DFT results

crystal  symmetry  system  theory  remark  result
AcBr2I  Cmcm  neutral Br interstitial, 24-atom cell, from the pure elements  rVV10  doubtful  formation energy 1.24 eV
Mn6BGe2  P-62m  neutral Mn vacancy (14-fold site), 27-atom cell  PBEsol  doubtful  mean density of states in a window of roughly ±0.4 eV centred on EF 0.884 states/eV per atom; spin polarization around the Fermi energy 37.23 %; total spin moment ms of the cell 20.44 Bohr magnetons; largest single-site spin moment (m_max) 2.542 Bohr magnetons
IrV8  I4/mmm  -  HSE06  -  mean density of states in a window of roughly ±0.2 eV centred on EF 0.861 states/eV per atom
SrRbSb  P4/nmm  -  LDA  doubtful: it includes the strain energy of another functional's geometry  ΔEf -0.78 eV per atom